Calculated properties

CoIrNi4Zn2C2 in I4/mmm, #139 | GGA-PBEsol | V/N 10.7 Å3/atom